Computed values

HISS run on Fe3 Ir1(100) surface [Pmmn, No. 59], 4.0 Å thick film (remark: doubtful: it includes the strain energy of another functional's geometry) finished: surface energy = 0.91 J/m2
HSE06 hybrid DFT run on Ba1 In2 Ir1(11-20) surface [R3m, No. 160], 9.3 Å thick film finished: DOS near EF (about ±0.2 eV) = 0.662 states/eV per atom
r2SCAN meta-GGA run on O2 Zr1 [Pbcn, No. 60] finished: formation energy per atom = -3.71 eV atom⁻¹; vs experiment: O2 Zr1 (baddeleyite, P21/c): formation enthalpy -1100.6 kJ/mol
r2SCAN meta-GGA run on Au1 I2 Rb3 [I4/mmm, No. 139] finished: unit-cell edge length a = 5.153 Å, lattice parameter c = 21.78 Å
HSEsol run on Ba1 La1 Mn2 S5 [P4/mmm, No. 123], neutral La vacancy defect (VLa), 36-atom supercell (remark: not the ground state) finished: net μ_spin per cell = 33.27 Bohr magnetons, largest single-site spin moment (m_max) = 4.088 Bohr magnetons
r2SCAN meta-GGA run on ordered Zr0.5Ti2.5GaC [Amm2, No. 38] finished: formation energy per atom = -0.78 eV atom⁻¹
r2SCAN meta-GGA run on Ga1 Ir7 [Fm-3m, No. 225], neutral antisite Ir on the Ga sublattice (IrGa), 32-atom supercell finished: DOS near EF (about ±0.4 eV) = 0.766 states/eV per atom
HISS+SOC run on Sr2Pb [Pnma], (001) surface, 20.2 Å film (remark: doubtful: the gap is so narrow that the bands may be crossed or inverted) finished: calculated Eg = 0.03 eV